Computed values

Q: What does HSE06 give for an In dopant on a Ge site (In_Ge) in tetragonal CaRh2GeP (I4mm) (dopant: In, 11.1%)?
A: The N(E) within ~0.4 eV of EF is 0.305 states/eV per atom.

Task: estimate the GGA-PBEsol result for a Si dopant on an Al site (Si_Al) in hexagonal Zr5AlSb3 (P63/mcm) (1 in every 4 substituted).
Answer: N(E) within ~0.4 eV of EF 0.463 states/eV per atom

Q: What does LDA give for the neutral Au self-interstitial (Au_i) in trigonal Sr2Au3Ga6 (P31m) (33-atom simulation cell)?
A: The N(E) within ~0.4 eV of EF is 0.404 states/eV per atom.

Q: What does revTPSS give for orthorhombic PtCoNi6 (Pmm2)?
A: The N(E) within ~0.4 eV of EF is 1.413 states/eV per atom, the degree of spin polarisation around EF is -70.04 % and the largest atomic spin magnetic moment is 1.914 Bohr magnetons.